Calculated properties

r²SCAN+rVV10 run on short-circuited metal-insulator-metal stack (metal: Ta(111), insulator: wurtzite Al0.86Sc0.14N(0001)), 8 cation planes thick, ordered alloy with zigzag chains of the rarer cation, bcc Ta strained to fit the film, abrupt single-domain model, planes counted from the interface that the polarization points away from (remark: not checked against measurements; an electrode reconstructed) finished: mean Bader charge per cation in cation plane 7 = 2.32 e, mean Bader charge per cation in cation plane 8 = 1.95 e
HSE06 on r²SCAN geometries run on amorphous In-Zn oxide (In:Zn = 2:1), O atom (bonded to 3 In; to 3 In and 1 Zn without the defect; 2.75 Å from the defect) at an O vacancy holding one H (charge -1; as H on metal; the missing O was bonded to 3 In; nearest metals In at 1.7 Å, In at 2.3 Å, In at 2.5 Å, In at 3.0 Å and In at 3.0 Å) (remark: such values missed their lab check; a learned potential made the glass; the structure isn't a minimum in HSE06; it may ionize in a larger cell; metals trap two of the electrons, and in HSE06 such forms are almost never as stable as charge +1) finished: ¹⁷O quadrupole coupling constant (C_Q) = 4.37 MHz